crystal  space group  theory  remark  energy relative to the composition-weighted average of LaTeO and YTeO in their Cmce forms [meV per atom]
LaYTe$_{2}$O$_{2}$  Aea2  SCAN+rVV10  doubtful: it includes the strain energy of another functional's geometry  11.43